Simulation summary

## PdGeSe4, neutral Se vacancy (next to 2 Ge and 1 Pd) in a sheet, 36-atom cell
HSE06 results
remark: doubtful
calculated largest eigenvalue gap in the neighborhood of the Fermi level: 0.639 eV

## tavorite-type HFeSO<sub>5</sub> in No. 15
HSE06 results
remark: not the ground state
calculated largest eigenvalue gap in the neighborhood of the Fermi level: 2.989 eV
calculated ε(lowest unoccupied) − ε(highest occupied): 2.989 eV
largest atomic spin magnetic moment: 4.241 Bohr magnetons
measured: HFeSO5 (Pnma): ordered moment 4.55 μB (for Fe, 4.2 K, neutron powder diffraction)

## Hf<sub>3</sub>VO<sub>8</sub> in No. 12, P<sub>O</sub> (site 3 of 3), sublattice concentration 1/32
HSE06 results
calculated largest eigenvalue gap in the neighborhood of the Fermi level: 1.536 eV
calculated ε(lowest unoccupied) − ε(highest occupied): 1.536 eV
total spin moment m<sub>s</sub> of the cell: 3 Bohr magnetons
largest atomic spin magnetic moment: 0.863 Bohr magnetons

## Hf3ZrS6Se2 in P3m1, neutral Zr-on-Hf antisite (site 3 of 3), 36-atom cell
HSE06+D3(BJ) results
calculated largest eigenvalue gap in the neighborhood of the Fermi level: 1.204 eV
calculated ε(lowest unoccupied) − ε(highest occupied): 1.204 eV

## Cs2AuBi in Cmcm, neutral Cs vacancy, 32-atom cell
HSE06 results
calculated largest eigenvalue gap in the neighborhood of the Fermi level: 1.157 eV
calculated ε(lowest unoccupied) − ε(highest occupied): 0.000 eV
total spin moment m<sub>s</sub> of the cell: 1 Bohr magnetons
largest atomic spin magnetic moment: 0.122 Bohr magnetons

## copper selenate in No. 2, H<sub>O</sub> (site 2 of 4), sublattice concentration 1/24
LDA results
remark: doubtful
calculated largest eigenvalue gap in the neighborhood of the Fermi level: 0.979 eV
calculated ε(lowest unoccupied) − ε(highest occupied): 0.431 eV

## ordered AlP<sub>0.5</sub>Sb<sub>0.5</sub> in No. 122
HLE17 results
calculated largest eigenvalue gap in the neighborhood of the Fermi level: 2.192 eV
calculated ε(lowest unoccupied) − ε(highest occupied): 2.192 eV

## Pb<sub>6</sub>S<sub>5</sub>Se in No. 164
HSE06 results
calculated largest eigenvalue gap in the neighborhood of the Fermi level: 0.873 eV
calculated ε(lowest unoccupied) − ε(highest occupied): 0.873 eV